Simulation summary

With r²SCAN, we obtain for La2Ni4CuAs3 (P-4m2, tetragonal) a real dielectric function ε_1(633 nm) of 2.0 and an imaginary part of the relative permittivity at 633 nm of 15.